Simulation summary

| formula | symmetry | system | theory | strain-induced change in total energy [meV atom⁻¹] | longitudinal stress in uniaxial tension (+) or compression (−) [GPa] |
|---|---|---|---|---|---|
| Pb2TeSeO6 | Pm | -2% uniaxial strain along [010] | GGA-PBEsol | 1.577 | -1.412 |